| compound | space group | theory | remark | energy relative to the composition-weighted average of ScNb₈ and ScTa₈ in their I4/mmm forms [meV per atom] |
|---|---|---|---|---|
| ScTa₅Nb₃ | Imm2 | r²SCAN-L | doubtful: it includes the strain energy of another functional's geometry | -5.074 |